Simulation summary

monoclinic ordered Mg0.5Zn0.25Hg0.25Se in Cm, #8, +1% uniaxial strain along [100] | r2SCAN meta-GGA | total energy per atom referenced to zero strain: 0.526 meV per atom | σ (uniaxial, tension positive): 0.665 GPa
EuAgTeF in P4/nmm, +1.5% uniaxial strain along [110] | MACE-MPA-0 (machine-learned potential) | total energy per atom referenced to zero strain: 0.877 meV per atom | σ (uniaxial, tension positive): 0.809 GPa
tetragonal ordered Hf0.5Ti0.5Ir2Zn in I-4m2, #119, -0.8% biaxial strain in the (001) plane | PET-OMat-S (machine-learned potential) | total energy per atom referenced to zero strain: 0.610 meV per atom | mean in-plane stress (negative in compression): -0.690 GPa
trigonal Cd6S2SeTe3 in P3m1, #156, +2% uniaxial strain along [0001] | r2SCAN meta-GGA | total energy per atom referenced to zero strain: 2.116 meV per atom | σ (uniaxial, tension positive): 1.204 GPa
tetragonal Sr2Sc2O5 in P4/mmm, #123, -2% uniaxial strain along [100] | SevenNet-0 (machine-learned potential) | total energy per atom referenced to zero strain: -0.353 meV per atom | σ (uniaxial, tension positive): 0.238 GPa
AgCuSnTe3 in P21/m, -0.8% uniaxial strain along [100] | SevenNet-l3i5 (machine-learned potential) | total energy per atom referenced to zero strain: 0.291 meV per atom | σ (uniaxial, tension positive): -0.372 GPa
Cd6S2Se3Te in Cm, +1.6% biaxial strain in the (001) plane | GGA-PBEsol | total energy per atom referenced to zero strain: 2.523 meV per atom | mean in-plane stress (negative in compression): 0.910 GPa
monoclinic C3Si7 in Cm, #8, +1.6% biaxial strain in the (001) plane | MEAM (force field) | total energy per atom referenced to zero strain: 5.605 meV per atom | mean in-plane stress (negative in compression): 3.915 GPa
KNaPH in P3m1, +1.5% uniaxial strain along [11-20] | PET-OMat-S (machine-learned potential) | total energy per atom referenced to zero strain: 0.526 meV per atom | σ (uniaxial, tension positive): 0.472 GPa
hexagonal Fe5Si in P-62m, #189, +1% biaxial strain in the (0001) plane, other dimensions held | MACE-MPA-0 (machine-learned potential) | total energy per atom referenced to zero strain: 2.339 meV per atom | mean in-plane stress (negative in compression): 3.264 GPa
Ti2AlC MAX phase in P6_3/mmc, #194, +2% uniaxial strain along [0001] | SevenNet-l3i5 (machine-learned potential) | total energy per atom referenced to zero strain: 3.766 meV per atom | σ (uniaxial, tension positive): 4.228 GPa
orthorhombic C3Si in Pmma, #51, +4.5% biaxial strain in the (001) plane, other dimensions held | r2SCAN-L | total energy per atom referenced to zero strain: 60.44 meV per atom | mean in-plane stress (negative in compression): 24.61 GPa